Task: estimate the r2SCAN result for an In atom (bonded to 6 O; 3.73 Å from the defect) at an O vacancy (charge 0; the missing O was bonded to 1 In and 2 Ga; nearest metals In at 1.8 Å, Ga at 1.8 Å, Ga at 2.7 Å, Ga at 3.0 Å and In at 3.6 Å) in amorphous In-Ga-O with In:Ga = 2:1 (remark: such values missed their lab check, which had only other elements; a learned potential made the glass; the structure isn't a minimum in HSE06; it may ionize in a larger cell).
Answer: indium-115 quadrupolar coupling C_Q -121 MHz and asymmetry parameter η of the electric field gradient tensor 0.33